| Formula | Symmetry | System | Theory | Remark | Enthalpy with the P4/ncc phase taken as zero [meV atom⁻¹] |
|---|---|---|---|---|---|
| hexagonal WO₃ | P6/mmm, No. 191 | at 8 gigapascals | PBE | doubtful: it includes the strain energy of another functional's geometry | 115.5 |